First-principles data

- tetragonal tantalum phosphide (space group I4₁md), free-standing 1.14 nm thick (001) film, 8 atomic planes, different top and bottom terminations (top: Ta), ordered array of 9 O adatoms per nm² on the upper surface: PBEsol on rescaled r²SCAN geometries (remark: this method missed its lab check on elements' work functions) mean work function φ (upper and lower surfaces) 5.35 eV
- trigonal Al₃Ni₂ (space group P3̄m1), free-standing 2.84 nm thick (10-10) film, 25-atomic-layer slab with two Al-terminated surfaces: r2SCAN (remark: this method missed its lab check on elements' work functions) workfunction ϕ 3.99 eV
- cubic tantalum nitride (space group Fm3̄m), free-standing 2.2 nm thick (100) film, thickness of 10 atomic planes: RPBE on rescaled r²SCAN geometries (remark: this method missed its lab check on elements' work functions) workfunction ϕ 2.99 eV
- cubic nickel (space group Fm3̄m), free-standing 1 nm diameter [100] nanowire, 26 atoms/cell: r²SCAN on rescaled PBEsol geometries (remark: this method missed its lab check on elements' work functions) workfunction ϕ 4.42 eV
- adlayer of Me-amd on Al/Cu-terminated θ-CuAl2(101), 1.88 nm² cell, Me-amd: N,N'-dimethylacetamidinate: rev-vdW-DF2 surface work function at 2.7 adsorbates/nm² 2.24 eV, layer-averaged Bader charge of the adsorbates at a surface density of 2.7 nm⁻² -0.99 e, surface work function at 3.2 adsorbates/nm² 2.04 eV, layer-averaged Bader charge of the adsorbates at a surface density of 3.2 nm⁻² -1.00 e
- OsAl (space group Pm-3m), free-standing 0.96 nm diameter [111] nanowire, 28 atoms per repeat, as Al14Os14: r2SCAN (remark: this method missed its lab check on elements' work functions; magnetic here, unlike the bulk, perhaps spuriously) workfunction ϕ 4.88 eV
- adlayer of atomic Al on Al/Cu-terminated η2-CuAl(001) (axes b < c < a), supercell area of 1.23 nm²: rev-vdW-DF2 surface work function at 12.2 adsorbates/nm² 4.27 eV, layer-averaged Bader charge of the adsorbates at a surface density of 12.2 nm⁻² 0.15 e, surface work function at 14.6 adsorbates/nm² 4.28 eV, layer-averaged Bader charge of the adsorbates at a surface density of 14.6 nm⁻² 0.14 e, surface work function at 17.0 adsorbates/nm² 4.21 eV, layer-averaged Bader charge of the adsorbates at a surface density of 17.0 nm⁻² 0.12 e
- HfN (space group Fm-3m), free-standing 1.17 nm thick (111) film, 9 atomic layers, both faces Hf-terminated: PBEsol on rescaled r²SCAN geometries (remark: this method missed its lab check on elements' work functions) workfunction ϕ 4.55 eV
- trigonal Al₃Pd₂ (space group P3̄m1), free-standing 1.05 nm thick (11-20) film, thickness of 5 atomic planes: PBEsol on rescaled r²SCAN geometries (remark: this method missed its lab check on elements' work functions) workfunction ϕ 4.78 eV
- CH₂CHCHCH₂/Ir(100), supercell area of 1.19 nm²: rev-vdW-DF2 surface work function at 3.4 adsorbates/nm² 4.03 eV, layer-averaged Bader charge of the adsorbates at a surface density of 3.4 nm⁻² -0.27 e
- bare Pd(111) following bromine adsorption, 7.6 × 10¹⁴ cm⁻² Br added, 0.79 nm² supercell: rev-vdW-DF2//r²SCAN+rVV10 (remark: a rebuilt layer, which a real surface needn't reach; its electronic state is in doubt; r2SCAN+rVV10 missed its lab check on level shifts; r2SCAN+rVV10's magnetism here may be an artefact) electronic work function 5.50 eV, ΔΦ relative to the unmodified surface 0.00 eV
- cubic purple plague (space group Fm3̄m), free-standing 1.06 nm thick (110) film, thickness of 5 atomic planes: PBEsol on rescaled r²SCAN geometries (remark: this method missed its lab check on elements' work functions) workfunction ϕ 4.64 eV
- NbN(100), bare before modification, with each of 2.6 N per nm² replaced by 3 F, 0.78 nm² supercell: r²SCAN+rVV10 electronic work function 6.20 eV, ΔΦ relative to the unmodified surface 3.02 eV
- O-covered NiAl(110) at a coverage of 26.0 O atoms/nm², starting from the clean surface, 0.92 nm² supercell: rev-vdW-DF2//r²SCAN+rVV10 (remark: a rebuilt layer, which a real surface needn't reach; its electronic state is in doubt; r2SCAN+rVV10 missed its lab check on level shifts) electronic work function 6.13 eV, ΔΦ relative to the unmodified surface 1.25 eV
- tetragonal titanium trialuminide (space group I4/mmm), free-standing 2.97 nm thick (112) film, D0₂₂ structure, 13 atomic layers: RPBE on rescaled r²SCAN geometries (remark: this method missed its lab check on elements' work functions) workfunction ϕ 4.02 eV